Simulation summary

We ran r2SCAN meta-GGA on FeNiZn2 (P4/mmm) and found that its DOS at the Fermi level is 0.41 per eV per atom.